{"formula": "La5SiTe4", "sg": "I4/m", "case": "(001) surface, 12.7 Å film", "xc": "r²SCAN+SOC", "work function [eV]": 2.8}
{"formula": "HfNb2N", "sg": "P4/nmm", "case": "(100) surface, 9.7 Å film", "xc": "HSE", "work function [eV]": 3.4}